{"formula": "non-crystalline Ga2O3", "case": "Ga atom (neighbours O at 1.84, 1.85 and 1.89 Å; nearest metal Ga at 3.17 Å; 3.75 Å from the defect) with the most spin in its sphere at an O vacancy holding two H (charge +1; as one H on metal and a hydroxyl; the missing O was bonded to 3 Ga; nearest metals Ga at 2.0 Å, Ga at 2.2 Å, Ga at 2.6 Å, Ga at 2.7 Å and Ga at 2.9 Å)", "xc": "LAK on r2SCAN geometries", "remark": "not checked against measurements; a learned potential made the glass; the isotropic part lacks core polarization; this form is never the stable one in HSE06", "Ga-69 isotropic HFCC [MHz]": 2948, "principal hyperfine parameter Aii(⁶⁹Ga), smallest by absolute value [MHz]": 2862, "⁶⁹Ga hyperfine coupling Ayy (intermediate-magnitude principal value) [MHz]": 2863, "principal ⁶⁹Ga hyperfine coupling constant of largest magnitude [MHz]": 3120}